DFT results

SevenNet-0 (machine-learned potential) predicts that TaCo8 in I4/mmm has an elastic stiffness c44 of 99.50 GPa, a Poisson's ratio from the Hill-averaged bulk and shear moduli of 0.348, a polycrystalline longitudinal elastic wave velocity vl of 5.063 km/s, an isotropic aggregate VS of 2.445 km/s and a Debye temperature derived from elastic moduli of 363.1 K. MS-B86bl gives TaMo3Se8 in P-3m1, #164 a density of electronic states g(E) within roughly 0.4 eV on either side of the Fermi level of 0.482 states/eV per atom. MS0 gives BiScOS2 in P4/nmm a formation energy of -1.47 eV atom⁻¹. r2SCAN gives orthorhombic tridymite (silica) in C222_1, #20 (+2% uniaxial strain along [100]) (remark: doubtful) a reciprocal of the direction-averaged inverse hole effective mass of 2.208 m₀. PBEsol predicts that ordered Ta0.625Nb0.375 in P4/mmm, #123 has a formation energy of 0.00 eV atom⁻¹. PBEsol predicts that Cu6Co3TiZr2 in Cmcm, #63 has a formation energy of -0.18 eV atom⁻¹. r2SCAN predicts that Co2Pt in C2/m (spins up-down-up-down) (remark: doubtful) has an energy referenced to the solution from a parallel initial spin alignment of 453.0 meV per Co atom. PBEsol predicts that VAu2 in Cmcm (-0.5% biaxial strain in the (001) plane) has a net spin moment of 0.00 μ_B/atom. PBEsol predicts that Ag2KAsCl6 in R-3, #148 has an electron effective mass of 0.93 m₀. SCAN0 gives Ga2SiSe in I-42d a calculated lowest direct bandgap of 2.627 eV and a median optical transition energy of 5.232 eV. HSE06 gives BiFe2Sr2SbN in Cm, #8 a density of electronic states g(E) within roughly 0.2 eV on either side of the Fermi level of 0.099 states/eV per atom, a spin polarization around the Fermi energy of -8.04 % and a highest spin magnetic moment among all atomic sites of 2.948 μ_B. PET-OMat-S (machine-learned potential) gives LaNbB4 in P6/mmm an elastic stiffness c44 of 228.0 GPa, a Poisson's ratio from the Hill-averaged bulk and shear moduli of 0.114, a polycrystalline longitudinal elastic wave velocity vl of 8.649 km/s, an isotropic aggregate VS of 5.710 km/s and a Debye temperature derived from elastic moduli of 830.0 K. PBEsol gives Zn4Hg3CdTe8 in P3m1, #156 a Voigt–Reuss–Hill shear modulus of 17.43 GPa, a VRH-averaged elastic modulus E of 46.30 GPa, an elastic stiffness c11 of 67.84 GPa, an elastic stiffness c12 of 34.86 GPa, an elastic stiffness c13 of 29.20 GPa and an elastic stiffness c33 of 81.54 GPa. LDA predicts that ordered In0.5Al0.5Te in Pnma, #62 has a calculated energy gap of 0.00 eV. LDA predicts that VGe2 in I4/mmm has a B0 of 149 GPa. GW (G0W0@r2SCAN) gives bromine (Br) in Cmce, #64 a calculated lowest direct bandgap of 3.196 eV.